First-principles data

When a shorted capacitor of wurtzite Al0.67Sc0.33N (0001) between Pt(111) electrodes (8 cation planes thick, ordered alloy with zigzag chains of the rarer cation, fcc Pt strained to fit the film, single domain, with 1/3 O added for each outermost cation at its top interface, polarized away from the top interface) is calculated with PBEsol on r2SCAN+rVV10 geometries (remark: the same calculation in HSE06 missed its lab check; an interface reacted), the conduction-band offset from the electrode Fermi level (P away from the interface) is 1.26 eV, the electron injection barrier at the electrode to which the polarization points is 1.90 eV, the φ_Bp at the interface where P points from the electrode into the film is 1.67 eV and the hole injection barrier at the electrode to which the polarization points is 1.03 eV.

We ran HSE06 band edges on the r2SCAN+rVV10 line-up on an MFM capacitor at 0 V (ferroelectric: Pca21 Hf0.5Zr0.5O2 (001), both electrodes: Si-terminated CoSi2 (001)) (8 cation planes thick, ordered alloy, fluorite-type CoSi2 strained to fit the film, abrupt single-domain model, polarization counted from cubic fluorite, with 1/2 O removed and 1/2 N added for each outermost cation at its top interface, polarized away from the top interface) (remark: this method missed its lab check; the electrode is strained by up to 5.1%) and found that its conduction-band offset from the electrode Fermi level (P away from the interface) is 1.94 eV, its electron injection barrier at the electrode to which the polarization points is 1.95 eV, its φ_Bp at the interface where P points from the electrode into the film is 3.79 eV and its hole injection barrier at the electrode to which the polarization points is 3.79 eV.

When a short-circuited TiN(111)/Hf0.5Zr0.5O2(001)/TiN(111) capacitor with a polar Pca2_1 film and N-terminated electrodes (8 cation planes thick, ordered alloy, rock-salt TiN strained to fit the film, abrupt single-domain model, polarization counted from cubic fluorite, with 1 O added for each outermost cation at its top interface, polarized toward the top interface) is calculated with RPBE on r2SCAN+rVV10 geometries (remark: the same calculation in HSE06 missed its lab check; an electrode reconstructed), the conduction-band offset from the electrode Fermi level (P away from the interface) is 1.90 eV, the electron injection barrier at the electrode to which the polarization points is 2.07 eV, the φ_Bp at the interface where P points from the electrode into the film is 2.26 eV and the hole injection barrier at the electrode to which the polarization points is 2.09 eV.

When a shorted MIM capacitor with a wurtzite Al0.67Sc0.33N(0001) dielectric and Mo(110) electrodes (8 cation planes thick, ordered alloy with zigzag chains of the rarer cation, bcc Mo strained to fit the film, abrupt single-domain model, with Sc in place of all the outermost cations at its top interface, polarized away from the top interface) is calculated with RPBE on r2SCAN+rVV10 geometries (remark: the same calculation in HSE06 missed its lab check; carriers spilled into the film in r2SCAN+rVV10, so barriers and fields reflect a pinned band edge, not the interface), the conduction-band offset from the electrode Fermi level (P away from the interface) is -0.41 eV, the electron injection barrier at the electrode to which the polarization points is 1.45 eV, the φ_Bp at the interface where P points from the electrode into the film is 3.54 eV and the hole injection barrier at the electrode to which the polarization points is 1.68 eV.

We ran PBEsol with a finer k-mesh on r2SCAN+rVV10 geometries on a metal–ferroelectric–metal stack (P4mm PbZr0.5Ti0.5O3 (001) film, RuO2 (101) electrodes with O termination, short-circuited) (11 cation planes thick, ending in (Zr,Ti)O2, ordered alloy, rutile RuO2 strained to fit the film, abrupt single-domain model) (remark: the same calculation in HSE06 missed its lab check; the electrode is strained by up to 5.5%; an electrode reconstructed; sensitive to spin) and found that its conduction-band offset from the electrode Fermi level (P away from the interface) is 1.94 eV, its electron injection barrier at the electrode to which the polarization points is 0.89 eV, its φ_Bp at the interface where P points from the electrode into the film is 0.49 eV and its hole injection barrier at the electrode to which the polarization points is 1.53 eV.

When a polar tetragonal (P4mm) BaTiO3(001) slab between the (001) faces of two short-circuited iron electrodes (16 cation planes thick, ending in TiO2 below and BaO above, bcc Fe strained to fit the film, abrupt single-domain model, polarized away from the top interface) is calculated with PBEsol on r2SCAN+rVV10 geometries (remark: the same calculation in HSE06 missed its lab check; carriers spilled into the film in r2SCAN+rVV10, so barriers and fields reflect a pinned band edge, not the interface), the conduction-band offset from the electrode Fermi level (P away from the interface) is -0.15 eV, the electron injection barrier at the electrode to which the polarization points is -0.15 eV, the φ_Bp at the interface where P points from the electrode into the film is 1.98 eV and the hole injection barrier at the electrode to which the polarization points is 1.98 eV.

We ran HSE06 band edges on the r2SCAN+rVV10 line-up on a shorted capacitor of polar (Pca21) ZrO2 (111) between V(111) electrodes (6 cation planes thick, bcc V strained to fit the film, abrupt single-domain model, polarization counted from cubic fluorite) (remark: this method missed its lab check; an electrode reconstructed) and found that its conduction-band offset from the electrode Fermi level (P away from the interface) is 1.27 eV, its electron injection barrier at the electrode to which the polarization points is 1.43 eV, its φ_Bp at the interface where P points from the electrode into the film is 4.23 eV and its hole injection barrier at the electrode to which the polarization points is 4.08 eV.

We ran RPBE on r2SCAN+rVV10 geometries on the short-circuited Ni/o-HfO2/Ni heterostructure (polar Pca2_1 phase, all layers (111)-oriented) (monodomain ferroelectric 6 cation layers thick, fcc Ni strained to be commensurate with it, sharp interfaces, zero of polarization at cubic fluorite) (remark: the same calculation in HSE06 missed its lab check) and found that its conduction-band offset from the electrode Fermi level (P away from the interface) is 1.86 eV, its electron injection barrier at the electrode to which the polarization points is 1.90 eV, its φ_Bp at the interface where P points from the electrode into the film is 2.68 eV and its hole injection barrier at the electrode to which the polarization points is 2.64 eV.